Simulation summary

| Formula | Symmetry | System | Method | Remark | Total energy relative to the ferromagnetically initialized calculation [meV per Mn atom] |
|---|---|---|---|---|---|
| MnNa2Cl4 | Pbam | spins alternating (010) planes | PBEsol+U | doubtful: it includes the strain energy of another functional's geometry | -0.47 |
| ZnMn3C | Pm-3m | no spin | RPBE | doubtful: it includes the strain energy of another functional's geometry | 342.0 |
| MnNa5O5 | C2/c | spins alternating (001) planes | r2SCAN | doubtful: it includes the strain energy of another functional's geometry | 0.61 |
| AlMn3C | Pm-3m | spins alternating (111) planes | rSCAN | doubtful: it includes the strain energy of another functional's geometry | -0.30 |
| MnCdSSe | P3m1 | no spin | PBE+D2 | doubtful: it includes the strain energy of another functional's geometry | 1626 |
| C14 Mn2Zr | - | no spin | LDA | doubtful: it includes the strain energy of another functional's geometry | -3.96 |
| rhombohedral lanthanum manganese oxide | - | no spin | PBEsol | - | 857.7 |
| MnZnSeTe | R-3m | spins alternating (0001) planes | PBEsol | doubtful | -58.20 |
| CsMn2P2 | I4/mmm | no spin | LDA | doubtful: it includes the strain energy of another functional's geometry | 256.0 |
| MnP2O7 | P63/m | no spin | PBEsol | - | 1448 |
| Pd2MnSb | P4/mmm | spins alternating (001) planes | AM05 | doubtful: it includes the strain energy of another functional's geometry | -199.1 |
| PtMnAs | F-43m | no spin | PBEsol | - | 1729 |